First-principles data

Crystal; Symmetry; System; Method; Distance from the Ni atom to its nearest neighbour, O (charge +1) [Å]; Displacement of the Ni atom from the lattice site (charge +1) [Å]; Distance from the Ni atom to its nearest neighbour, O (charge 0) [Å]; Displacement of the Ni atom from the lattice site (charge 0) [Å]; Distance from the Ni atom to its nearest neighbour, O (charge -1) [Å]; Displacement of the Ni atom from the lattice site (charge -1) [Å]
α-Ga₂O₃; R-3c; Ni dopant on a Ga site; r2SCAN; 1.90; 0.17; 1.92; 0.11; 2.00; 0.03